First-principles data

crystal	method	valence band offset ΔEv (positive if lower in the substrate) [eV]
Pbca PdSe2(001) on F-43m InP(100)	r²SCAN+rVV10 with HSE06 band edges	0.179